First-principles data

When ordered Ta0.5Nb0.5As (Imm2) is calculated with vdW-DF2, the formation energy is -0.35 eV/atom. We ran r²SCAN on AuCuO (P2_1/m) (+0.5% equibiaxial strain in (100)) and found that its energy relative to the unstrained cell is 0.054 meV/atom and its mean in-plane stress, positive in tension is 0.233 GPa.